Calculated properties

At the r2SCAN level, rhombohedral MgPb3Se3Te (space group R3m, #160) (remark: without LO-TO splitting) shows a maximum zone-center phonon frequency (no LO-TO splitting) of 280 cm-1.
At the PET-OMAD-S (machine-learned potential) level, SnHfSi2O8 (space group P2/m) shows an average volume per atom of 10.0 Å^3/atom.
At the MACE-MPA-0 (machine-learned potential) level, trigonal Ga4Bi2AsSb (space group P3m1, #156) shows an elastic stiffness c44 of 17.55 GPa, a Poisson's ratio from the Hill-averaged bulk and shear moduli of 0.315, a polycrystalline P-wave velocity of 3.380 km/s, a v_t (polycrystal) of 1.756 km/s and a θ_D^el of 188.6 K.
At the PBEsol level, rhombohedral Ta4Re (space group R-3m, #166) shows an average volume per atom of 16.9 Å^3/atom.
According to PBEsol, TiTaPd2Si2 (space group Amm2) (on the lattice of TiTaNi2Si2) has a DOS within ~0.2 eV of E_F of 0.593 states/eV per atom.
At the HSE06 level, tetragonal Ta2Si (ditantalum silicide) (space group I4/mcm, #140) ((110) biaxial strain, ε = +2.4%) shows a minimum optical phonon frequency ω_min at the Γ point (imaginary modes negative) of 93.96 cm-1.
According to r2SCAN, rhombohedral MgCdZn2Te4 (space group R3m, #160) (remark: doubtful) has a c-axis κ_lat at 300 K of 4.000 W/(m K).
At the PBEsol level, tetragonal BaPtGa (space group P4/nmm, #129) shows an average volume per atom of 26.7 Å^3/atom.
According to r2SCAN, alpha-Sr2VO4 has a net spin moment of 0.14 μB/atom.
At the PBEsol+DMFT level, tetragonal Co2NiPt2Cu (space group I4/mmm, #139) shows a calculated bandgap of 0.00 eV.
According to HSE06, tetragonal V3Mo5 (space group P4/mmm, #123) (remark: without LO-TO splitting) has a maximum zone-center phonon frequency (no LO-TO splitting) of 323 cm-1.
At the PBEsol+SOC level, cubic ScPd4Au (space group F-43m, #216) shows a DOS within ~0.2 eV of E_F of 0.642 states/eV per atom.
According to r2SCAN, orthorhombic Mo2Ru2CoIrSi6 (space group Fmm2, #42) (+3.6% [010]/[001] shear strain) has a minimum optical phonon frequency ω_min at the Γ point (imaginary modes negative) of 120.4 cm-1.
According to DD-r²SCANH, tetragonal Na2CdSnO4 (space group I-4, #82) has a calculated bandgap of 4.54 eV.
According to OFR2, tetragonal Mn2Mo (space group I4/mmm, #139) (remark: doubtful) has a ΔH_f of 0.15 eV per atom.
At the SevenNet-l3i5+D3(BJ) (machine-learned potential) level, orthorhombic ZnV2O6 (zinc metavanadate) (space group Amm2, #38) shows a Voigt–Reuss–Hill shear modulus of 13.42 GPa, a Hill-averaged Young's modulus of 37.43 GPa, a Poisson's ratio from the Hill-averaged bulk and shear moduli of 0.395, a polycrystalline P-wave velocity of 4.924 km/s, a v_t (polycrystal) of 2.055 km/s and a θ_D^el of 278.9 K.